compound  space group  case  functional  substitution energy [eV]
GeSi3  P3m1  B substituting for Si (site 3 of 6), 1 in 24  r2SCAN  0.84